First-principles data

formula  symmetry  case  method  computed band gap Eg [eV]
BiIn₅Au₆  R32  +4.5% uniaxial strain along [1-100]  HSE12  0.00
MoMgN₂  P6₃/mmc  -  r²SCANh  1.33
KCN₅O₂  Cc  -1% biaxial strain in the (001) plane  r2SCAN  3.12
Ba₃As₂S₈  P3̄m1  +0.75% biaxial strain in the (0001) plane  HSE06  2.35